## amorphous hydrogenated silicon with 10 at.% hydrogen content (simulated as H12Si108), reaction Si-Si + H2O → Si-OH + H-Si of one molecule with one Si-Si bond, at one 2.45 Å bond picked for a low transition state, with the attacked Si bonded to 1 H and 3 Si, and the leaving Si to 4 Si at angles of 109°, 119° and 122° to the bond
r²SCAN+rVV10 results
remark: not checked against measurements; a learned potential made the glass; some cells of the glass have a lower form
ΔE(free molecule + empty glass → pre-reaction complex): -0.50 eV

## bare wurtzite ZnO(10-10), etch step *OH + *OH → *O + H2O(g) (H2O forming from OH and a neighbouring OH; once the site has reacted with 2 HCl), 1.34 nm² cell
ωB97M-V//r²SCAN+rVV10 results
remark: not checked against measurements; other bonds change too; the initial surface may have a lower form
reaction energy to the separated products, at the best site found: 2.03 eV

## second transition state in the aqueous oxidation of the Ga-As bond of Ga(OH)2(H2O)-AsH2 (a cluster model of GaAs) by HO2⁻, 3 further explicit waters, etchant at 1 mol/L, multistep oxidation; at this point: Ga-O forms
ωB97M-V/SMD//B3LYP-D4 results
Ga(central)–As(leaving) Wiberg index: 0.64
q_IAO(central Ga): 1.10 e
IAO charge on the leaving As: 0.83 e
Wiberg bond index (WBI) for the incipient Ga–O bond: 0.14

## the first transition state in the aqueous cleavage of the Si-N bond of Si(NH2)(OH)2-NHSiH3 (a cluster model of silicon nitride) by HF2⁻, 3 further explicit waters, etchant at 1 mol/L, associative path; at this point: Si-F forms
B3LYP-D4/C-PCM results
d(Si–N) for the bond to the leaving group: 1.694 angstrom
imag. freq. (abs. value): 134 cm-1
silicon–fluorine separation along the forming bond: 2.388 angstrom
∠(incoming group···central atom–leaving group): 80 degrees

## CH2CHCHCH2/Ru(0001) adsorption system
detailed balance with unit sticking on r²SCAN+rVV10//rev-vdW-DF2 results
remark: the same calculation in rev-vdW-DF2 missed its lab check on binding energies
log10 of the thermal desorption rate constant k_des in s⁻¹ at 200 °C: -13.0
log10 of the thermal desorption rate constant k_des in s⁻¹ at 300 °C: -7.6
log10 of the thermal desorption rate constant k_des in s⁻¹ at 400 °C: -3.8

## polar orthorhombic (Pca21) HfO2 with Ba on 3.12% of the cation sites and compensating vacancies on 1.56% of the O sites, (001) film at +3% biaxial strain, one quasi-random Hf31BaO63 cell, single domain, axis 1 the long one and 3 along the polarization as counted from fluorite
r²SCAN+rVV10 results
remark: not checked against measurements
C11: 31 GPa
C22: 305 GPa
C33: 302 GPa
C23: 70 GPa
C13: -18 GPa
C12: -29 GPa

## amorphous In-Ga-Zn oxide (In:Ga:Zn = 2:1:1), O atom (bonded to 2 In and 2 Zn; 2.58 Å from the defect) at an O vacancy (charge +2; the missing O was bonded to 3 In and 1 Zn; nearest metals Zn at 2.1 Å, In at 2.2 Å, In at 2.8 Å, In at 2.9 Å and Ga at 3.1 Å)
LAK on r²SCAN geometries results
remark: such values missed their lab check; a learned potential made the glass; includes a lasting rearrangement of the glass
¹⁷O QCC (C_Q): -1.82 MHz

## gas-phase dissociation GeCl2(OMe) → GeCl2 + OCH3
B2GP-PLYP-D3(BJ)//ωB97X-D3(BJ) results
remark: not checked against measurements
bond dissociation energy at 0 K: 1.75 eV

## zinc-blende aluminum arsenide [F-43m, No. 216], substitutional ruthenium impurity at the aluminum site, net charge +1 e
PBEsol results
Ru-As bond length (4 nearest As atoms): 2.37 angstrom
force constant k of the Ru–As stretch (4 nearest As atoms): 9.2 eV/Å²

## beta-molybdenum diboride
RPBE//rev-vdW-DF2 results
remark: not checked against measurements
enthalpy of formation at 298 K (harmonic approximation): -0.448 eV atom⁻¹

## amorphous In-Ga-Zn oxide (In:Ga:Zn = 1:2:1), In atom (bonded to 5 O; 2.65 Å from the defect) at interstitial H (charge -1; as a hydroxyl; nearest metals Zn at 2.3 Å, Zn at 2.4 Å, Ga at 2.5 Å, In at 2.7 Å and In at 3.0 Å)
LAK on r²SCAN geometries results
remark: such values missed their lab check, which had only other elements; a learned potential made the glass; metals trap two of the electrons, and in HSE06 such forms are almost never as stable as charge +1; the sign means little, as η is near 1
¹¹⁵In NQCC (C_Q): -113 MHz

## ScAu2 [I4/mmm, No. 139], r2SCAN-optimized geometry
PBEsol + Boltzmann transport with a constant relaxation time results
remark: the same calculation in r2SCAN missed its lab check on Hall coefficients for a constant mean free path; the mean Hall coefficient's sign depends on the scattering that is assumed
ordinary RH at 295 K (H ∥ a, low-field limit, negative if electron-like): -3.34 ×10⁻¹⁰ m³/C
low-field ordinary Hall coeff. (295 K, B ∥ c, n-type negative): 1.55 ×10⁻¹⁰ m³/C
orientation-averaged normal Hall coefficient at 295 K (low field, negative for n-type conduction): -1.71 ×10⁻¹⁰ m³/C

## formation of the MoClBr⁺/Br⁻ ion pair in electron collisions with free MoClBr2 molecules
CCSD(T)//ωB97X-D3(BJ) results
remark: not checked against measurements
0 K thermochemical threshold energy: 8.55 eV

## gaseous FeBr(CO)3⁻, triplet, anion of: bromotricarbonyliron
ωB97X-D3(BJ) results
net atomic charge of iron in the Hirshfeld scheme: -0.08 e
net atomic charge of bromine in the Hirshfeld scheme: -0.44 e
q_Hirshfeld per CO ligand: -0.16 e
unpaired spin population on iron from Hirshfeld analysis: 1.99
unpaired spin population on bromine from Hirshfeld analysis: 0.12
Hirshfeld spin density on each carbonyl ligand: -0.04

## gas-phase electron-impact dissociative ionization e + BF(OH)2 → B(OH)2⁺ + F + 2e
r²SCAN-D4//ωB97X-D3(BJ) results
remark: not checked against measurements
0 K thermochemical threshold energy: 13.96 eV

## the reaction SiH4* → SiH3* + H* on Si-terminated C54-TiSi2(111) precovered with 17.6 Ti per nm², 1.36 nm² cell
optB88-vdW//rev-vdW-DF2 results
remark: the same calculation in rev-vdW-DF2 missed its lab check on clean surfaces' barriers; the program warned about an electronic state; the saddle is mainly another motion than the bond's breaking; the clean surface's value is doubtful; it binds differently on the clean surface
difference in gas-referenced transition-state energy between the covered and clean surfaces (covered − clean): -0.17 eV

## wurtzite GaN doped with 8.33% Sc on the cation sites, (0001) film, 0% biaxial strain, one Ga44Sc4N48 SQS
r²SCAN+rVV10 results
remark: this method missed its lab check
εxx^∞ (x ⊥ c): 5.49
electronic contribution-only relative permittivity ε∞,33, 3 ∥ c: 5.65

## HfCl4 adsorbed on amorphous Ta2O5 with 4.7 OH per nm², coverage 0.79 per nm², intact
r²SCAN+rVV10 results
remark: distant slab atoms move, so it may depend on the cell's size; one small patch, and a learned potential made the glass; the surface is metastable, as it has a lower form
Bader charge on the adsorbate (net, positive for electron loss): -0.06 e
adsorption-induced change in vacuum level, ΔE_vac: 1.47 eV

## inward diffusion of C at the Al-terminated θ-CuAl2(001) surface, 1.4 C atoms/nm², from its most stable site up to 2.15 Å deep to that 2.15 to 4.3 Å deep
r²SCAN+rVV10 + harmonic transition-state theory on rescaled rev-vdW-DF2 geometries and vibrations results
remark: not checked against measurements
base-10 logarithm of the rate constant in s⁻¹ at 200 °C: 7.3
base-10 logarithm of the rate constant in s⁻¹ at 300 °C: 8.3
base-10 logarithm of the rate constant in s⁻¹ at 400 °C: 9.0

## IGZO [P2/m, No. 10], oxygen monovacancy neighboring a substitutional nitrogen impurity at the oxygen site, ordered cations, O-site coordination 2 Ga + 2 Zn (2.03 Å mean) and 3 In + 1 Zn (2.12 Å mean), magnetic moment 0 μB at charge +3 and 1 μB at charge +2
r²SCAN results
remark: one charge is never the lowest (negative U); the pair isn't bound at some charges; an unsure charge correction; one charge would lose its carrier to a band
mass-weighted displacement ΔQ between charge states +3 and +2: 9.88 amu^½ Å
largest single-atom relaxation between charge states +3 and +2: 1.59 angstrom

## hydrogen transfer from adsorbed SiHCl3 to the Si-terminated HfSi(210) surface (b < c < a setting) to form adsorbed SiCl3
harmonic transition-state theory on rev-vdW-DF2 results
remark: this method missed its lab check on barriers; it probably has a faster way to split
log10 of the forward rate coefficient in s⁻¹ at 200 °C: 12.6
log10 of the forward rate coefficient in s⁻¹ at 300 °C: 12.6
log10 of the forward rate coefficient in s⁻¹ at 400 °C: 12.6
lg(k_rev/s⁻¹) at 300 °C, site-normalised, unit coverages: 9.0
log10 of the reactive sticking coefficient at 300 °C: 0.0

## Rh(acac) adsorbed on Rh(111) precovered with 2.5 I per nm², 1.57 nm² cell, acac: acetylacetonate
RPBE//rev-vdW-DF2 results
remark: the same calculation in rev-vdW-DF2 missed its lab check on clean surfaces; the clean surface's cell may differ in width
coverage-induced change in adsorption energy from the clean surface (positive if weaker): 0.19 eV

## Si3N4 on the polar faces of Al0.25Ga0.75N, N dangling bond (backed by two Si) (charge -1; 3.2 Å into the amorphous Si3N4 from the interface at the metal face (0001) of Al0.25Ga0.75N; nearest its centre are N at 0.0 Å, Si at 1.7 Å and Si at 1.7 Å) in a stack
PBEsol on HSE06 geometries results
remark: atoms' shifts narrowly missed their lab check; one small model of the interface; the defect has rebonded away from its first site
change in initial-state Si 2p binding energy caused by the defect at one atom 3.5 Å from its centre: -0.22 eV

## gaseous SiO, name: silicon monoxide
B2GP-PLYP-D3(BJ)//ωB97X-D3(BJ) results
IP_vert: 11.63 eV
AIE: 11.62 eV